crystal & space group & method & result \\
\hline
Y2Ni6Al3Tl & C2/m & PET-OMat-S (machine-learned potential) & mean atomic volume 15.7 Å³/atom \\
HfSn$_{2}$S$_{2}$Te$_{3}$Se & No. 1 & rVV10 & near-Fermi-level density of states (DOS, window half-width ≈ 0.4 eV) 0.398 states/eV per atom; G$_{H}$ 10.10 GPa; Young's modulus E in the Hill approximation 26.97 GPa; highest zone-center phonon frequency of the computed cell 281.9 cm-1; Poisson's ratio ν$_{H}$ in the Hill approximation 0.336 \\